DFT results

- (101) surface of α-cristobalite (SiO<sub>2</sub>) with 4.9 F nm⁻², recoil ejection of O from the surface, kick 25° from the outward normal at a random open azimuth to the O atom, which has 2 O-Si bonds to the surface and lies 1.42 Å below the highest atom, 1.63 nm² cell at 0 K, one trajectory after a recoil of 14.03 eV: r²SCAN molecular dynamics increase in potential energy at t = 57.24 fs 11.52 eV
- interstitial H in amorphous InGaZnO4 (cooled at 270 K/ps), 168-atom sample no. 6: HISS (remark: a learned potential made the glass; not checked against measurements) (+1/-1) transition level below the conduction band minimum (most stable site for each charge state, hydride only for charge -1) -0.71 eV, thermodynamic (+1/-1) level measured downwards from the conduction band minimum, with the site optimized separately for each charge state -0.17 eV